DFT results

TS2 structure on the Ga–P cleavage pathway of Ga(OH)2(H2O)-PH2 (a molecular model of GaP) reacting with HF in water, no further explicit waters, etchant at 1 mol/L, a path on which the metal first binds the new group; at this point: 2 H transfers; B3LYP-D4/C-PCM; Ga-P distance (bond to the leaving group): 2.365 Å; magnitude of the imaginary frequency: 1252 cm-1
second intermediate state on the reaction path for Ga–P bond rupture by HCl in water-solvated Ga(OH)2(H2O)-PH2 (cluster model for GaP), 3 further explicit waters, etchant at 1 mol/L, its parts already together, a path on which the metal first binds the new group; at this point: with the bond whole and a new group other than water on the metal; B3LYP-D4/C-PCM; Ga-P distance (bond to the leaving group): 2.652 Å; Ga-Cl distance (new bond): 2.247 Å; angle between the new bond and the bond to the leaving group: 91 degrees
first transition state in the aqueous oxidation of the Ga-P bond of GaCl2(H2O)-PH2 (a cluster model of GaP) by H2O2, 3 further explicit waters, etchant at 1 mol/L, multistep oxidation; at this point: P-O forms, O-O breaks and H transfer; B3LYP-D4/C-PCM; Ga-P distance (bond to the leaving group): 2.338 Å; magnitude of the imaginary frequency: 562 cm-1
1st TS of Ga-P scission in GaP wet etching (etchant HF, water solvent, cluster model Ga(OH)2(H2O)-PH2), 3 further explicit waters, etchant at 1 mol/L, a path on which the metal first binds the new group; at this point: Ga-F forms, Ga-O breaks and 3 H transfers; B3LYP-D4/C-PCM; Ga-P distance (bond to the leaving group): 2.340 Å; magnitude of the imaginary frequency: 52 cm-1; Ga-F distance (forming bond): 2.335 Å; angle between the forming bond and the bond to the leaving group: 85 degrees
third transition state in the aqueous cleavage of the Ga-P bond of Ga(OH)2(H2O)-PH2 (a cluster model of GaP) by acetic acid, 3 further explicit waters, etchant at 1 mol/L, a path on which the metal first binds the new group; at this point: Ga-P breaks; B3LYP-D4/C-PCM; Ga-P distance (bond to the leaving group): 3.168 Å; magnitude of the imaginary frequency: 39 cm-1
TS1 structure on the aqueous-phase pathway for Ga–P scission of Ga(OH)2(H2O)-PH2 (a molecular model of GaP) by the OH⁻ anion, 1 further explicit water, etchant at 1 mol/L, hydrolysis; at this point: Ga-O forms and Ga-P breaks; B3LYP-D4/C-PCM; Ga-P distance (bond to the leaving group): 3.287 Å; magnitude of the imaginary frequency: 136 cm-1; Ga-O distance (forming bond): 2.004 Å; angle between the forming bond and the bond to the leaving group: 69 degrees
third transition state in the aqueous oxidation of the Ga-P bond of GaCl2(H2O)-PH2 (a cluster model of GaP) by H2O2, 3 further explicit waters, etchant at 1 mol/L, multistep oxidation; at this point: Ga-O forms; B3LYP-D4/C-PCM; Ga-P distance (bond to the leaving group): 2.392 Å; magnitude of the imaginary frequency: 54 cm-1; Ga-O distance (forming bond): 2.552 Å; angle between the forming bond and the bond to the leaving group: 72 degrees
the second intermediate in the aqueous oxidation of the Ga-P bond of Ga(OH)2(H2O)-PH2 (a cluster model of GaP) by Br2, 3 further explicit waters, etchant at 1 mol/L, multistep oxidation; at this point: with the bond whole and no new group other than water on the metal after the oxidant has split; B3LYP-D4/C-PCM; Ga-P distance (bond to the leaving group): 2.444 Å